* amorphous InGaZnO4, O atom (bonded to 1 In and 2 Ga; 2.89 Å from the defect) at interstitial H (charge -1; as H on metal; nearest metals In at 1.9 Å, In at 2.0 Å, Ga at 3.2 Å, Ga at 3.3 Å and Ga at 3.4 Å): LAK on r²SCAN geometries (remark: such values missed their lab check; a learned potential made the glass; usually not the lowest form at this charge; includes a lasting rearrangement of the glass) ¹⁷O quadrupole coupling C_Q (eQV_zz/h) 5.06 MHz